Relaxed structures from a DFT study of AlH(CH3) adsorbed on Al/Rh-terminated RhAl(110) precovered with 11.9 F per nm²

They can include metastable forms and reference structures, such as a clean host or a free molecule. Learned potentials proposed many of the starting structures, and made any amorphous part.

A slab (Al33CF12H4Rh32), relaxed in rev-vdW-DF2 with the first 32 atoms held:
82
Lattice="10.3569 0 0 -3.4523 9.7646 0 0 0 25" pbc="T T F"
Rh 0.863 1.221 6
Al 3.452 1.221 6
Rh 6.042 1.221 6
Al 8.631 1.221 6
Al 0 3.662 6
Rh 2.589 3.662 6
Al 5.178 3.662 6
Rh 7.768 3.662 6
Rh -0.863 6.103 6
Al 1.726 6.103 6
Rh 4.315 6.103 6
Al 6.905 6.103 6
Al -1.726 8.544 6
Rh 0.863 8.544 6
Al 3.452 8.544 6
Rh 6.042 8.544 6
Al 0 0 8.114
Rh 2.589 0 8.114
Al 5.178 0 8.114
Rh 7.768 0 8.114
Rh -0.863 2.441 8.114
Al 1.726 2.441 8.114
Rh 4.315 2.441 8.114
Al 6.905 2.441 8.114
Al -1.726 4.882 8.114
Rh 0.863 4.882 8.114
Al 3.452 4.882 8.114
Rh 6.042 4.882 8.114
Rh -2.589 7.324 8.114
Al 0 7.324 8.114
Rh 2.589 7.324 8.114
Al 5.179 7.324 8.114
Rh 0.838 1.224 10.169
Al 3.436 1.242 10.187
Rh 6.062 1.207 10.195
Al 8.617 1.218 10.217
Rh 2.582 3.67 10.193
Al 5.201 3.658 10.199
Rh 7.818 3.651 10.196
Rh -0.851 6.096 10.198
Al 1.737 6.118 10.196
Rh 4.333 6.066 10.189
Al 6.891 6.117 10.247
Al -1.729 8.544 10.204
Rh 0.848 8.545 10.241
Al 3.468 8.513 10.169
Rh 6.05 8.545 10.188
Al 0.028 3.636 10.268
Rh 2.561 0.07 12.122
Rh 4.406 2.386 12.108
Rh 2.677 7.309 12.119
Rh 4.328 9.672 12.111
Rh 6.201 4.756 12.172
Rh 0.944 4.878 12.17
Rh -2.464 7.255 12.187
Rh 9.425 2.373 12.322
Al 6.891 9.757 12.402
Al 5.166 -0.001 12.514
Al 3.457 4.771 12.567
Al -1.668 4.877 12.604
Al 0.038 7.39 12.649
Al 6.89 2.353 12.85
Al 1.316 2.852 13.61
F 6.247 0.711 13.818
F 4.652 5.458 13.821
F 4.352 7.916 13.827
F 0.81 8.755 13.772
H 9.405 1.778 13.869
F 0.435 6.271 13.946
Al 5.836 7.009 13.898
F 6.741 8.754 13.936
F 1.761 1.199 13.963
F 3.007 3.498 13.977
F -1.595 4.784 14.469
F 7.158 2.859 14.585
Al 8.936 3.136 15.144
F 0.494 3.324 15.117
F 6.493 6.53 15.35
C 8.767 2.575 16.988
H 8.885 1.483 17.074
H 7.775 2.829 17.387
H -0.822 3.038 17.623

A slab (Al33CF12H4Rh32), relaxed in rev-vdW-DF2 with the first 32 atoms held:
82
Lattice="10.3569 0 0 -3.4523 9.7646 0 0 0 25" pbc="T T F"
Rh 0.863 1.221 6
Al 3.452 1.221 6
Rh 6.042 1.221 6
Al 8.631 1.221 6
Al 0 3.662 6
Rh 2.589 3.662 6
Al 5.178 3.662 6
Rh 7.768 3.662 6
Rh -0.863 6.103 6
Al 1.726 6.103 6
Rh 4.315 6.103 6
Al 6.905 6.103 6
Al -1.726 8.544 6
Rh 0.863 8.544 6
Al 3.452 8.544 6
Rh 6.042 8.544 6
Al 0 0 8.114
Rh 2.589 0 8.114
Al 5.178 0 8.114
Rh 7.768 0 8.114
Rh -0.863 2.441 8.114
Al 1.726 2.441 8.114
Rh 4.315 2.441 8.114
Al 6.905 2.441 8.114
Al -1.726 4.882 8.114
Rh 0.863 4.882 8.114
Al 3.452 4.882 8.114
Rh 6.042 4.882 8.114
Rh -2.589 7.324 8.114
Al 0 7.324 8.114
Rh 2.589 7.324 8.114
Al 5.179 7.324 8.114
Rh 0.842 1.211 10.176
Al 3.434 1.25 10.18
Rh 6.067 1.211 10.214
Al 8.632 1.201 10.216
Rh 7.81 3.633 10.2
Rh 2.587 3.673 10.196
Al 5.206 3.666 10.243
Rh -0.852 6.1 10.186
Al 1.732 6.112 10.163
Rh 4.319 6.078 10.178
Al 6.889 6.105 10.201
Al -1.728 8.534 10.25
Al 3.469 8.521 10.188
Rh 6.049 8.53 10.186
Rh 0.853 8.556 10.245
Al 0.031 3.628 10.257
Rh 4.369 2.371 12.127
Rh 0.951 4.883 12.137
Rh 2.61 7.308 12.099
Rh 2.561 0.124 12.15
Rh 6.191 4.837 12.168
Rh -2.502 7.212 12.156
Rh 4.415 9.575 12.154
Rh 9.439 2.362 12.305
Al -1.624 4.847 12.524
Al -3.434 9.734 12.487
Al 1.782 9.751 12.484
Al 3.493 4.737 12.613
Al -0.032 7.424 12.592
Al 6.873 2.378 12.739
F 3.85 6.197 13.635
Al 1.345 2.954 13.666
F 0.769 8.821 13.713
F 6.339 0.689 13.759
H 9.395 1.808 13.861
F 0.406 6.322 13.889
F 1.858 1.323 13.981
F 6.312 6.56 13.992
Al 5.223 7.911 13.968
F 2.993 3.689 14.121
F 6.69 9.093 14.196
F -1.641 4.813 14.397
F 7.092 2.923 14.466
Al 8.875 3.153 15.074
F 0.434 3.381 15.128
F 4.344 8.252 15.337
H 8.485 1.465 16.916
C 8.616 2.559 16.896
H 7.699 2.997 17.319
H -0.894 2.811 17.548

A slab (Al33CF12H4Rh32), relaxed in rev-vdW-DF2 with the first 32 atoms held:
82
Lattice="10.3569 0 0 -3.4523 9.7646 0 0 0 25" pbc="T T F"
Rh 0.863 1.221 6
Al 3.452 1.221 6
Rh 6.042 1.221 6
Al 8.631 1.221 6
Al 0 3.662 6
Rh 2.589 3.662 6
Al 5.178 3.662 6
Rh 7.768 3.662 6
Rh -0.863 6.103 6
Al 1.726 6.103 6
Rh 4.315 6.103 6
Al 6.905 6.103 6
Al -1.726 8.544 6
Rh 0.863 8.544 6
Al 3.452 8.544 6
Rh 6.042 8.544 6
Al 0 0 8.114
Rh 2.589 0 8.114
Al 5.178 0 8.114
Rh 7.768 0 8.114
Rh -0.863 2.441 8.114
Al 1.726 2.441 8.114
Rh 4.315 2.441 8.114
Al 6.905 2.441 8.114
Al -1.726 4.882 8.114
Rh 0.863 4.882 8.114
Al 3.452 4.882 8.114
Rh 6.042 4.882 8.114
Rh -2.589 7.324 8.114
Al 0 7.324 8.114
Rh 2.589 7.324 8.114
Al 5.179 7.324 8.114
Rh 0.838 1.224 10.169
Al 3.436 1.242 10.187
Rh 6.062 1.206 10.196
Al 8.617 1.218 10.216
Rh 2.582 3.67 10.193
Al 5.201 3.658 10.199
Rh 7.818 3.651 10.196
Rh -0.852 6.096 10.198
Al 1.737 6.118 10.196
Rh 4.333 6.066 10.189
Al 6.891 6.117 10.247
Al -1.729 8.544 10.203
Rh 0.848 8.545 10.241
Al 3.468 8.513 10.169
Rh 6.051 8.545 10.188
Al 0.028 3.636 10.267
Rh 2.561 0.069 12.122
Rh 4.406 2.386 12.108
Rh 2.677 7.308 12.119
Rh 4.328 9.672 12.11
Rh 6.2 4.756 12.172
Rh 0.943 4.878 12.17
Rh -2.463 7.255 12.187
Rh 9.425 2.373 12.322
Al 6.891 9.758 12.401
Al 1.713 9.763 12.514
Al 3.457 4.77 12.567
Al -1.668 4.877 12.606
Al 0.038 7.389 12.65
Al 6.89 2.353 12.849
Al 1.316 2.851 13.61
F 6.249 0.709 13.817
F 4.651 5.456 13.822
F 4.353 7.915 13.825
F 0.811 8.754 13.773
H 9.406 1.776 13.868
F 0.435 6.27 13.947
Al 5.836 7.006 13.898
F 6.742 8.751 13.933
F 1.759 1.197 13.963
F 3.007 3.495 13.976
F -1.595 4.782 14.47
F 7.157 2.858 14.583
Al 8.936 3.133 15.143
F 0.494 3.324 15.117
F 6.493 6.529 15.35
C 8.777 2.561 16.984
H 9.017 1.49 17.079
H 7.756 2.707 17.362
H -0.878 3.107 17.631

A slab (Al33CF12H4Rh32), relaxed in rev-vdW-DF2 with the first 32 atoms held:
82
Lattice="10.3569 0 0 -3.4523 9.7646 0 0 0 25" pbc="T T F"
Rh 0.863 1.221 6
Al 3.452 1.221 6
Rh 6.042 1.221 6
Al 8.631 1.221 6
Al 0 3.662 6
Rh 2.589 3.662 6
Al 5.178 3.662 6
Rh 7.768 3.662 6
Rh -0.863 6.103 6
Al 1.726 6.103 6
Rh 4.315 6.103 6
Al 6.905 6.103 6
Al -1.726 8.544 6
Rh 0.863 8.544 6
Al 3.452 8.544 6
Rh 6.042 8.544 6
Al 0 0 8.114
Rh 2.589 0 8.114
Al 5.178 0 8.114
Rh 7.768 0 8.114
Rh -0.863 2.441 8.114
Al 1.726 2.441 8.114
Rh 4.315 2.441 8.114
Al 6.905 2.441 8.114
Al -1.726 4.882 8.114
Rh 0.863 4.882 8.114
Al 3.452 4.882 8.114
Rh 6.042 4.882 8.114
Rh -2.589 7.324 8.114
Al 0 7.324 8.114
Rh 2.589 7.324 8.114
Al 5.179 7.324 8.114
Rh 0.838 1.224 10.169
Al 3.436 1.242 10.187
Rh 6.063 1.206 10.196
Al 8.617 1.218 10.216
Rh 2.583 3.67 10.193
Al 5.201 3.658 10.2
Rh 7.818 3.651 10.197
Rh -0.852 6.096 10.198
Al 1.737 6.117 10.196
Rh 4.333 6.066 10.189
Al 6.891 6.117 10.248
Al -1.728 8.544 10.203
Rh 0.849 8.544 10.241
Al 3.468 8.513 10.169
Rh 6.051 8.546 10.188
Al 0.028 3.636 10.267
Rh 2.563 0.067 12.122
Rh 4.406 2.385 12.108
Rh 2.678 7.306 12.118
Rh 4.329 9.671 12.111
Rh 6.2 4.758 12.172
Rh 0.944 4.878 12.171
Rh -2.458 7.255 12.188
Rh 9.426 2.372 12.322
Al 6.893 9.759 12.399
Al 1.714 9.763 12.514
Al 3.457 4.769 12.568
Al -1.667 4.877 12.606
Al 0.041 7.389 12.653
Al 6.89 2.354 12.848
Al 1.315 2.848 13.609
F 6.254 0.709 13.815
F 4.65 5.454 13.826
F 4.359 7.916 13.823
F 0.82 8.75 13.776
H 9.403 1.774 13.867
F 0.438 6.267 13.949
Al 5.838 7.001 13.897
F 6.749 8.745 13.926
F 1.759 1.194 13.962
F 3.006 3.493 13.976
F -1.595 4.782 14.47
F 7.156 2.86 14.582
Al 8.935 3.133 15.142
F 0.494 3.321 15.116
F 6.494 6.529 15.351
C 8.761 2.569 16.984
H 8.845 1.473 17.065
H 7.779 2.852 17.389
H -0.811 3.003 17.618

A slab (Al33CF12H4Rh32), relaxed in rev-vdW-DF2 with the first 32 atoms held:
82
Lattice="10.3569 0 0 -3.4523 9.7646 0 0 0 25" pbc="T T F"
Rh 0.863 1.221 6
Al 3.452 1.221 6
Rh 6.042 1.221 6
Al 8.631 1.221 6
Al 0 3.662 6
Rh 2.589 3.662 6
Al 5.178 3.662 6
Rh 7.768 3.662 6
Rh -0.863 6.103 6
Al 1.726 6.103 6
Rh 4.315 6.103 6
Al 6.905 6.103 6
Al -1.726 8.544 6
Rh 0.863 8.544 6
Al 3.452 8.544 6
Rh 6.042 8.544 6
Al 0 0 8.114
Rh 2.589 0 8.114
Al 5.178 0 8.114
Rh 7.768 0 8.114
Rh -0.863 2.441 8.114
Al 1.726 2.441 8.114
Rh 4.315 2.441 8.114
Al 6.905 2.441 8.114
Al -1.726 4.882 8.114
Rh 0.863 4.882 8.114
Al 3.452 4.882 8.114
Rh 6.042 4.882 8.114
Rh -2.589 7.324 8.114
Al 0 7.324 8.114
Rh 2.589 7.324 8.114
Al 5.179 7.324 8.114
Rh 0.83 1.215 10.188
Al 3.436 1.241 10.178
Rh 6.049 1.226 10.232
Al 8.615 1.207 10.212
Al 5.181 3.648 10.231
Rh 2.577 3.668 10.171
Rh 7.793 3.657 10.192
Rh -0.849 6.089 10.215
Al 1.736 6.109 10.2
Rh 4.336 6.079 10.174
Al 6.909 6.136 10.238
Al -1.728 8.528 10.208
Rh 0.863 8.542 10.214
Al 3.479 8.527 10.165
Rh 6.058 8.554 10.177
Al 0.023 3.63 10.271
Rh 2.62 0.02 12.092
Rh 2.685 7.319 12.088
Rh 4.335 9.669 12.123
Rh 4.268 2.4 12.157
Rh 0.985 4.822 12.184
Rh 6.068 4.927 12.169
Rh -2.433 7.273 12.193
Rh 9.318 2.409 12.293
Al 0.031 0.12 12.522
Al 3.484 4.823 12.548
Al -1.692 4.908 12.514
Al 1.711 9.75 12.517
Al 0.074 7.381 12.636
Al 6.774 2.425 12.718
Al 1.263 2.785 13.613
F 6.748 8.547 13.677
F 6.228 0.796 13.765
F 1.247 0.947 13.808
H 9.16 1.781 13.822
F 0.862 8.733 13.803
F 0.444 6.234 13.912
F 4.268 7.924 13.894
Al 5.296 6.53 13.986
F 2.948 2.824 14.09
F 3.853 5.395 14.267
F 6.976 3.057 14.414
F -1.638 4.842 14.383
Al 8.786 3.179 15.039
F 0.365 3.226 15.088
F 6.226 6.355 15.351
H 8.344 1.534 16.924
C 8.476 2.626 16.866
H 7.553 3.085 17.25
H 9.31 2.897 17.528

A slab (Al33CF12H4Rh32), relaxed in rev-vdW-DF2 with the first 32 atoms held:
82
Lattice="10.3569 0 0 -3.4523 9.7646 0 0 0 25" pbc="T T F"
Rh 0.863 1.221 6
Al 3.452 1.221 6
Rh 6.042 1.221 6
Al 8.631 1.221 6
Al 0 3.662 6
Rh 2.589 3.662 6
Al 5.178 3.662 6
Rh 7.768 3.662 6
Rh -0.863 6.103 6
Al 1.726 6.103 6
Rh 4.315 6.103 6
Al 6.905 6.103 6
Al -1.726 8.544 6
Rh 0.863 8.544 6
Al 3.452 8.544 6
Rh 6.042 8.544 6
Al 0 0 8.114
Rh 2.589 0 8.114
Al 5.178 0 8.114
Rh 7.768 0 8.114
Rh -0.863 2.441 8.114
Al 1.726 2.441 8.114
Rh 4.315 2.441 8.114
Al 6.905 2.441 8.114
Al -1.726 4.882 8.114
Rh 0.863 4.882 8.114
Al 3.452 4.882 8.114
Rh 6.042 4.882 8.114
Rh -2.589 7.324 8.114
Al 0 7.324 8.114
Rh 2.589 7.324 8.114
Al 5.179 7.324 8.114
Rh 0.886 1.22 10.199
Al 3.447 1.226 10.219
Rh 6.031 1.24 10.218
Al 8.664 1.196 10.212
Al -0.038 3.616 10.233
Rh 2.555 3.677 10.158
Rh 7.731 3.69 10.193
Rh -0.838 6.075 10.188
Al 1.731 6.093 10.183
Rh 4.314 6.093 10.166
Al -1.734 8.549 10.241
Rh 0.867 8.544 10.189
Rh 6.053 8.537 10.155
Al 3.507 8.557 10.236
Al 5.158 3.693 10.262
Al 6.917 6.142 10.252
Rh 2.626 7.319 12.144
Rh 7.685 0.088 12.211
Rh 4.125 2.538 12.169
Rh 9.309 2.454 12.181
Rh 0.89 4.805 12.244
Rh 6.019 5.018 12.202
Rh -2.396 7.285 12.197
Rh -0.787 9.726 12.166
Al 6.803 2.552 12.447
Al 1.585 2.368 12.523
Al 0.092 7.24 12.534
Al 1.789 9.738 12.45
Al -1.642 4.87 12.583
Al 3.427 4.909 12.577
F -3.124 8.891 13.582
H 0.64 4.65 13.858
F 4.418 0.114 13.955
F 5.987 2.47 13.955
F 5.52 6.516 13.987
Al 4.294 7.726 13.959
F 1.339 1.426 14.067
F 8.188 5.032 14.193
F 9.226 1.672 14.307
F 0.49 7.189 14.342
F 3.218 4.918 14.411
Al 10.214 0.329 14.744
F 5.085 9.058 14.82
Al 1.738 5.943 14.938
F 3.028 7.291 15.179
F 0.359 0.134 16.3
H 0.039 4.939 16.534
C 1.088 5.259 16.621
H 1.68 4.399 16.966
H 1.133 6.038 17.398

A slab (Al32F12Rh32), relaxed in rev-vdW-DF2 with the first 32 atoms held:
76
Lattice="10.3569 0 0 -3.4523 9.7646 0 0 0 25" pbc="T T F"
Rh 0.863 1.221 6
Al 3.452 1.221 6
Rh 6.042 1.221 6
Al 8.631 1.221 6
Al 0 3.662 6
Rh 2.589 3.662 6
Al 5.178 3.662 6
Rh 7.768 3.662 6
Rh -0.863 6.103 6
Al 1.726 6.103 6
Rh 4.315 6.103 6
Al 6.905 6.103 6
Al -1.726 8.544 6
Rh 0.863 8.544 6
Al 3.452 8.544 6
Rh 6.042 8.544 6
Al 0 0 8.114
Rh 2.589 0 8.114
Al 5.178 0 8.114
Rh 7.768 0 8.114
Rh -0.863 2.441 8.114
Al 1.726 2.441 8.114
Rh 4.315 2.441 8.114
Al 6.905 2.441 8.114
Al -1.726 4.882 8.114
Rh 0.863 4.882 8.114
Al 3.452 4.882 8.114
Rh 6.042 4.882 8.114
Rh -2.589 7.324 8.114
Al 0 7.324 8.114
Rh 2.589 7.324 8.114
Al 5.179 7.324 8.114
Rh 6.045 8.544 10.119
Rh 0.897 1.183 10.198
Al 3.452 1.231 10.181
Rh 6.099 1.184 10.226
Al 8.655 1.22 10.185
Al 0.023 3.627 10.195
Rh 2.604 3.67 10.183
Al 5.181 3.675 10.231
Rh 7.762 3.668 10.226
Rh -0.899 6.117 10.238
Al 1.719 6.114 10.197
Rh 4.296 6.113 10.177
Al 6.874 6.114 10.177
Rh 0.872 8.539 10.238
Al 3.471 8.515 10.244
Al -1.726 8.551 10.262
Rh 4.415 2.349 12.099
Rh -0.749 2.357 12.15
Rh 0.866 4.8 12.11
Rh 6.029 4.96 12.143
Rh 7.523 7.433 12.125
Rh 4.619 9.587 12.15
Rh 2.697 0.038 12.181
Rh 2.579 7.292 12.161
Al 6.951 2.457 12.473
Al 8.625 4.8 12.499
Al -0.281 7.279 12.53
Al 3.342 4.582 12.598
Al 2.07 9.762 12.646
Al 0.197 0.123 12.891
F 3.719 5.951 13.622
F 6.663 1.152 13.749
F 7.812 3.593 13.719
F -1.326 6.061 13.727
Al 1.202 2.929 13.822
F 0.945 7.17 13.759
F 0.84 9.722 13.872
F 1.502 1.142 13.974
F 2.962 3.382 14.048
Al 5.263 8.016 14.094
F 6.168 6.565 14.197
F 6.574 9.212 14.546
F 0.392 3.372 15.207
F 4.015 8.282 15.157
